Calculated properties

| crystal | space group | system | method | remark | result |
|---|---|---|---|---|---|
| 4H-silicon carbide | P6$_3$mc, No. 186 | Ti–Mg defect pair (Ti$_{\mathrm{Si}}$–Mg$_{\mathrm{Si}}$), 4H polytype, charge -1, spin 1/2, on the quasi-cubic site of Si and the quasi-cubic site of Si, about C1 symmetry, nucleus: Si with 4 C at 1.85 to 1.89 Å, 1.85 Å from the atom with the most spin, mean of 2 alike | PBEsol on HSE06 geometries | - | spin-up minus spin-down electron count in the atom's Voronoi cell 0.008 electrons |
| wurtzite GaN | P63mc | Sc on Ga's site next to a vacancy of Ga, charge -1, spin 1, about Cs symmetry, nucleus: Sc with 4 N at 1.97 to 2.16 Å, part of the defect, 4.56 Å from the atom with the most spin | DFT-HSE06 | - | spin-up minus spin-down electron count in the atom's Voronoi cell 0.003 electrons; p-projected spin magnetization within the atom's PAW sphere 0.001 electrons; d-projected spin magnetization within the atom's PAW sphere 0.002 electrons |
| wurtzite aluminum nitride | P6$_3$mc, No. 186 | vacancy–Zr defect pair (V$_{\mathrm{Al}}$–Zr$_{\mathrm{Al}}$), charge +1, spin 3/2, about Cs symmetry, nucleus: Al with 4 N at 1.87 to 1.88 Å, 1.87 Å from the atom with the most spin, mean of 2 alike | DFT-HSE06 | the ground state is unsure | spin-up minus spin-down electron count in the atom's Voronoi cell 0.000 electrons; atomic s spin population ρ$_s$ (PAW sphere) -0.003 electrons; p-projected spin magnetization within the atom's PAW sphere -0.005 electrons; d-projected spin magnetization within the atom's PAW sphere 0.005 electrons |
| o-hafnium oxide | Pca2$_1$, No. 29 | Ta–Sc defect pair (Ta$_{\mathrm{Hf}}$–Sc$_{\mathrm{Hf}}$), charge +1, spin 1/2, about C1 symmetry, nucleus: Ta with 7 O at 1.89 to 2.21 Å, part of the defect, 3.48 Å from the atom with the most spin | DD-PBE0 on HSE06 geometries | the electron may be partly the host's own | spin-up minus spin-down electron count in the atom's Voronoi cell -0.001 electrons |
| ordered Hf$_{0.5}$Zr$_{0.5}$O$_2$ | Pc, No. 7 | Ta–La defect pair (Ta$_{\mathrm{Hf}}$–La$_{\mathrm{Hf}}$), polar orthorhombic phase, Hf and Zr in alternate (001) planes, charge -1, spin 1/2, about C1 symmetry, nucleus: Zr with 7 O at 2.04 to 2.26 Å, 3.45 Å from the atom with the most spin | DD-PBE0 on HSE06 geometries | - | spin-up minus spin-down electron count in the atom's Voronoi cell 0.012 electrons |
| diamond cubic Si | Fd-3m | In on Si's site next to interstitial Co, charge 0, spin 1, about C3v symmetry, nucleus: Si with 4 Si at 2.36 to 2.39 Å and 1 Co at 2.73 Å, 2.73 Å from the atom with the most spin, mean of 3 alike | DFT-HSE06 | - | spin-up minus spin-down electron count in the atom's Voronoi cell -0.011 electrons; atomic s spin population ρ$_s$ (PAW sphere) 0.001 electrons; p-projected spin magnetization within the atom's PAW sphere -0.006 electrons; d-projected spin magnetization within the atom's PAW sphere 0.002 electrons |
| hafnon (hafnium silicate) | - | substitutional Cu impurity at the Hf site, charge 0, spin 3/2, about Cs symmetry, nucleus: Cu with 6 O at 1.98 to 2.18 Å, part of the defect and with the most spin | PBEsol on HSE06 geometries | a lower, rearranged state exists; the ground state is unsure | spin-up minus spin-down electron count in the atom's Voronoi cell 0.939 electrons |
| zinc-blende Si$_{0.5}$Ge$_{0.5}$ | - | H–Ga defect pair (H$_{\mathrm{i}}$–Ga$_{\mathrm{Si}}$), an ordered alloy, charge -1, spin 1/2, about Cs symmetry, nucleus: Ge with 1 H at 1.72 Å, 2 Si at 2.36 Å and 1 Ga at 2.40 Å, 3.29 Å from the atom with the most spin | DD-PBE0 on HSE06 geometries | this charge is never the stable one; probably depends on the cell's size | spin-up minus spin-down electron count in the atom's Voronoi cell 0.110 electrons |